Computed values

crystal & space group & system & theory & computed energy band gap [eV] & experimental value \\
\hline
NbO$_{4}$Y & P$\bar{4}$m2 & at a pressure of 6 GPa & GW (G0W0@PBE) & 2.84 & NbO4Y (C2/c) at ambient pressure: optical gap = 4.4 eV (luminescence excitation spectrum) \\
2H-AsGa & - & biaxial ε$_{∥}$ = +2.4%, (0001) plane & PBEsol0 & 1.37 & unstrained AsGa (phase not stated): band gap = 1.42 eV (298 K, direct, intrinsic) \\
ZrPdCo2Si4 & Pm & at 8 GPa & DFT (LDA) & 0.00 & - \\
ordered Ge$_{0.125}$Si$_{0.875}$C & Cm & in the SnSi$_{7}$C$_{8}$ lattice & PBE0@PBE & 3.70 & - \\